| compound | symmetry | system | functional | lattice contribution to the thermal conductivity at 100 K, maximized over direction (Boltzmann equation, r2SCAN functional) [W/(m K)] | average lattice thermal conductivity κ_L at 100 K without isotope scattering (Boltzmann transport equation, r2SCAN) [W/(m K)] | Γ_4ph/Γ_total of heat-carrying phonons at 100 K (r2SCAN, BTE) [%] | phonon mean free path at 50% cumulative lattice thermal conductivity at 100 K (BTE, r2SCAN) [nm] | r2SCAN phonon thermal conductivity in the a direction at 100 K from Boltzmann transport theory [W/(m K)] | lattice thermal conductivity along the b axis at 100 K (BTE, r2SCAN) [W/(m K)] |
|---|---|---|---|---|---|---|---|---|---|
| ordered Cs2Hg1.5Zn1.5GeSe6 | No. 5 | temperature: 100 | r²SCAN | 0.71 | 0.58 | 10.4 | 90.9 | 0.71 | 0.59 |